Compound & Space group & Functional & Calculated smallest direct gap [eV] \\
\hline
calcium polonide (CaPo) & #225 & HSE & 2.48 \\
half-Heusler ScPdBi & #216 & r²SCAN+rVV10 & 0.62 \\